First-principles data

* Mo(C<sub>2</sub>H<sub>5</sub>)Br<sub>3</sub>* + H* -> MoBr<sub>3</sub>* + C<sub>2</sub>H<sub>6</sub>* on Mo (110): rev-vdW-DF2 (remark: a reactant or product has no intact minimum; further bonds break past the saddle) stretched Mo-C bond length in the TS geometry (bond breaking) 2.30 Å, C···H distance in the TS geometry (bond making) 1.41 Å, modulus of the imaginary harmonic frequency of the transition structure on a rigid slab 776 cm-1, Q<sub>ads</sub>^TS (Bader, net) -1.17 e, ZPE correction to the forward barrier 0.01 eV